Compound & Symmetry & System & Theory & Theoretical band gap [eV] & expt. \\
\hline
In2Al3P5 & R3m & (11-20) face, slab thickness = 8.0 Å & HSEsol & 2.0 & - \\
CdHgZn2Te4 & Cm & (010) surface, 11.1 Å film & PBEsol+D3(BJ) & 1.4 & - \\
padmaite (PdBiSe) & - & - & PBEsol & 0.0 & band gap 0 eV (a metal, no gap) \\
Al2B3As3Sb2 & Imm2 & (0 1 0) face, slab thickness = 7.5 Å & r²SCAN+D3(BJ) & 0.0 & - \\